First-principles data

At the r2SCAN+rVV10 level, a neutral Pt-site vacancy in CoPtZn2 (P4/mmm) (32-atom host supercell, chemical potentials taken from the elemental phases) shows a formation energy of 1.98 eV.
At the r2SCAN meta-GGA level, a neutral Ag-on-Cu antisite defect (next to 6 Ag and 6 Cu) in Ag2Cu3 (P42/m) (30-atom supercell, Ag-rich conditions) shows a formation energy of 0.27 eV.
At the HSE06 hybrid DFT level, a neutral Ga-site vacancy (site 3 of 8) in Ga8P3As4Sb (Pm) (32-atom host supercell, chemical potentials taken from the elemental phases) (remark: doubtful: it includes the strain energy of another functional's geometry) shows a formation energy of 3.59 eV.
According to rVV10, a neutral Se-site vacancy (next to 1 Sn and 2 Ta) in TaSn3S4Se4 (P2/m) (24-atom host supercell, chemical potentials taken from the elemental phases) has a formation energy of 1.16 eV.
According to HSE06 hybrid DFT, a neutral Sc-site vacancy in ScInN2 (P-4m2) (32-atom host supercell, chemical potentials taken from the elemental phases) (remark: doubtful: it includes the strain energy of another functional's geometry) has a formation energy of 10.36 eV.
At the N12 level, a neutral Ag vacancy in YAgSeTe (Cmm2) (32-atom cell, from the pure elements) (remark: doubtful: it includes the strain energy of another functional's geometry) shows a formation energy of 0.71 eV.
According to TM, a neutral Mo-site vacancy in Mo4Cr (I4/m) (25-atom supercell, Mo-rich conditions) (remark: doubtful: it includes the strain energy of another functional's geometry) has a formation energy of 3.32 eV.
At the HSE06+D3(BJ) level, a neutral Ti-on-Pt antisite defect in TiPtS4 (P-3m1) (36-atom host supercell, chemical potentials taken from the elemental phases) (remark: doubtful: it includes the strain energy of another functional's geometry) shows a formation energy of -2.54 eV.